{"formula": "C on O's site with added F near the interface of amorphous HfO2 on amorphous In2O3", "case": "6.4 Å into the amorphous In2O3 from interface 1", "xc": "TASK", "remark": "one site in one model; one charge is only metastable; includes a wider rearrangement of the stack; an unsure charge correction; its depth differs with its charge; the same calculation in HSE06 missed its lab check", "defect level (+5/+3) above E_V of a-In2O3 [eV]": 3.53}